Calculated properties

With r2SCAN+rVV10, we obtain for a freestanding (001)-oriented HfO2 thin film 6 cation layers thick, cut from the ferroelectric orthorhombic Pca2_1 phase (polar axis c, with 3 H2O taken up on each face per 26 Å² cell, faces named by its polarization as cut) (remark: not checked against measurements; the film left that phase as it relaxed, and what it became depends on the search) a surface excess energy per unit area relative to the parent crystal and gaseous H2O at 0 K, averaged over both sides of -0.519 J/m^2 and an excess energy over the bulk monoclinic (P21/c) polymorph and free H2O molecules at 0 K of -96.6 meV per cation.